Compound, Space group, Theory, Remark, Result
In0.5Al0.3125Ga0.1875As/Al0.0625Ga0.9375As0.5Sb0.5 on InP(001), -, HSE06 with spin–orbit coupling, -, conduction-band offset (Al0.0625Ga0.9375As0.5Sb0.5 minus In0.5Al0.3125Ga0.1875As) 0.262 eV; valence-band offset (In0.5Al0.3125Ga0.1875As minus Al0.0625Ga0.9375As0.5Sb0.5) -0.551 eV; calculated bandgap of In0.5Al0.3125Ga0.1875As 1.11 eV; calculated bandgap of Al0.0625Ga0.9375As0.5Sb0.5 0.824 eV
"Fm-3m Au(100) on P4/nmm LaOCl(001), fit 2", -, r2SCAN+rVV10, this method failed a lab check: work of separation, W_sep 0.430 J/m^2
cubic La2O3(110)/PbS(110), -, r2SCAN+rVV10 with HSE06 band edges, -, valence-band offset (La2O3 minus PbS) -2.25 eV; conduction-band offset (La2O3 minus PbS) 2.22 eV
"NaCl(100) on a Li2S(110) substrate, fit 2", -, r2SCAN+rVV10, -, W_sep 0.241 J/m^2; shortest interatomic distance across the interface 2.67 Å; interface dipole potential step ΔV -1.04 eV
In(101) on a NbO2(100) substrate, -, r2SCAN+rVV10, this method failed a lab check: work of separation, W_sep 0.592 J/m^2
Ta2N(10-10) on a 4H SiC(11-20) substrate, -, r2SCAN+rVV10, -, shortest interatomic distance across the interface 1.90 Å; interface dipole potential step ΔV -0.731 eV
lithium-intercalated graphite (C6Li), -, DFT (r2SCAN), -, bulk modulus B0 161 GPa
LaB6(111) on a BaF2(111) substrate, -, r2SCAN+rVV10, -, shortest interatomic distance across the interface 1.59 Å; interface dipole potential step ΔV 1.03 eV
F-43m CdS(110) on F-43m GaAs(110), -, r2SCAN+rVV10 with HSE06 band edges, -, valence-band offset (CdS minus GaAs) -1.43 eV; conduction-band offset (CdS minus GaAs) -0.623 eV
V3B4(001) on a BaI2(100) substrate, -, r2SCAN+rVV10, this method failed a lab check: work of separation, W_sep 0.817 J/m^2
Ho(10-10) on an InVO4(011) substrate, -, r2SCAN+rVV10, -, shortest interatomic distance across the interface 2.11 Å; interface dipole potential step ΔV -1.50 eV
intermetallic HfTa5Ni6Al6, Cm, DFT (r2SCAN), the magnetic order is undecided, net magnetization 0.00 Bohr magnetons per atom